Computed values

* hexagonal GaN, H_N, neutral, off-site H, vacancy–interstitial-like, defect concentration 1×10²⁰ cm⁻³, directionally averaged: r²SCAN + T-matrix and Boltzmann transport (remark: this method missed its lab check) lattice thermal conductivity at 200 K 108 W/(m K), lattice thermal conductivity at 400 K 67.5 W/(m K), lattice thermal conductivity at 600 K 51.8 W/(m K)
* β-Si3N4, Pt_Si, net magnetization 1 μB (q = +1), 0 μB (q = 0): HISS (remark: such values missed their lab check) relaxation energy (charge +1, from the geometry of charge 0) 0.64 eV, Huang Rhys factor (charge +1, from the geometry of charge 0) 13, effective phonon energy (charge +1, along the +1/0 configuration coordinate) 39 meV, relaxation energy (charge 0, from the geometry of charge +1) 0.68 eV, Huang Rhys factor (charge 0, from the geometry of charge +1) 13, effective phonon energy (charge 0, along the +1/0 configuration coordinate) 41 meV
* gaseous In(CH2tBu)Cl2: PBE0-D3(BJ) dipole moment 4.52 D, HOMO energy -8.09 eV, calculated HOMO-LUMO gap 6.51 eV, zero-point energy 396.9 kJ/mol, standard entropy at 298 K 458 J/(mol K), harmonic wavenumber of the strongest infrared band 355 cm-1
* SiCl2SiCl3 adsorbed on Si-terminated tetragonal MoSi2(112) precovered with 3.2 CH per nm², 1.24 nm² cell: rev-vdW-DF2 shortest bond from adsorbate Si to surface Si 2.35 Å, longest Cl-Si bond length within the adsorbate 2.09 Å, Si-Si bond length within the adsorbate 2.36 Å